Formula	System	Theory	Remark	Energy relative to the bulk rock salt (Fm-3m) phase and free H2O at 0 K [meV per cation]
freestanding (110)-oriented film of rocksalt MgO (Fm-3m, 10 cation layers thick)	2×2 cell, with 3 H2O taken up on each face per 50 Å² cell	r2SCAN+rVV10	not checked against measurements	46.6